DFT results

We ran r2SCAN meta-GGA on an O atom (bonded to 2 In and 1 Ga at 1.83 to 2.23 Å) in a-InGaZnO$_{4}$ cooled at a rate of 3 × 10¹² K/s (defect-free, quenched sample 5) (remark: such values missed their lab check; a learned potential made the glass) and found that its quadrupole coupling C_Q of ¹⁷O is 5.30 MHz and its field-gradient asymmetry η is 0.47.